Calculated properties

amorphous 74.2HfO₂·17.6Ta₂O₅·8.2Al₂O₃ | r²SCAN with HSE06's shift (remark: a learned potential made the glass) | theoretical Tauc gap: 4.997 eV | refractive index at 633 nm: 2.054
amorphous 60.6SiO₂·18.7B₂O₃·10.3Al₂O₃·10.3GeO₂ | r²SCAN+rVV10 (remark: a learned potential made the glass) | harmonic heat capacity (100 K): 0.273 J/(g K) | harmonic heat capacity (150 K): 0.419 J/(g K) | harmonic heat capacity (200 K): 0.544 J/(g K) | harmonic heat capacity (250 K): 0.649 J/(g K) | harmonic heat capacity (300 K): 0.739 J/(g K) | harmonic heat capacity (400 K): 0.878 J/(g K)
a-Ge₁₉Sb₂₅Se₅₆ | r²SCAN+rVV10 (remark: a learned potential made the glass; its conductivities tend to be high) | Cahill-Pohl minimum thermal conductivity at 300 K: 0.28 W/(m K) | Cahill-Pohl minimum thermal conductivity at high temperature: 0.28 W/(m K) | longitudinal speed of sound: 2.31 km/s | transverse speed of sound: 1.28 km/s
a-Si₀.₆Mg₀.₄O₀.₇₀₂N₀.₅₉₈ | r²SCAN+rVV10 (remark: a learned potential made the glass) | mean Born charge (Mg): 2.06 e | mean Born charge (N): -2.22 e | mean Born charge (O): -1.90 e | mean Born charge (Si): 3.07 e
amorphous 79SnO₂·21SiO₂ | r²SCAN+rVV10 (remark: a learned potential made the glass; this method failed its lab check; its conductivities tend to be low) | Allen-Feldman thermal conductivity (600 K): 0.771 W/(m K)
amorphous ZrO2, Pb on Zr's site | HSE (remark: this method missed its lab check; a learned potential made the glass; only 2 of 6 sites gave a value) | standard deviation over sites of the vertical level above valence band (charge +1 to 0): 0.48 eV
amorphous Sn54Ge30Ga16 oxide | r²SCAN (remark: a learned potential made the glass) | static dielectric constant: 12.979
amorphous 75SiO₂·15La₂O₃·10Al₂O₃ | r²SCAN+rVV10 (remark: a learned potential made the glass) | harmonic heat capacity (500 K): 0.689 J/(g K) | harmonic heat capacity (600 K): 0.727 J/(g K)
amorphous 61.8Bi₂O₃·20Ga₂O₃·18.2PbO | r²SCAN+rVV10 (remark: a learned potential made the glass) | harmonic heat capacity (500 K): 0.281 J/(g K) | harmonic heat capacity (600 K): 0.288 J/(g K)
a-Ge₃₂Sb₁₁Te₅₇ | r²SCAN with HSE06's shift (remark: a learned potential made the glass; this method failed a lab check: Tauc gap, between like materials) | theoretical Tauc gap: 0.381 eV
amorphous 67.3Ta₂O₅·14.5Al₂O₃·18.2ZrO₂ | r²SCAN+rVV10 (remark: a learned potential made the glass) | harmonic heat capacity (500 K): 0.389 J/(g K) | harmonic heat capacity (600 K): 0.404 J/(g K)
amorphous Zn42Sn27W18Si13 oxide | r²SCAN+rVV10 (remark: a learned potential made the glass) | harmonic heat capacity (500 K): 0.484 J/(g K) | harmonic heat capacity (600 K): 0.502 J/(g K)